Computed values

Task: estimate the AM05 result for RbLi2BiBr3Cl3 (space group P1, triclinic).
Answer: energy of mixing from RbLi2BiCl6 and RbLi2BiBr6 in the R-3 structure -1.385 meV/atom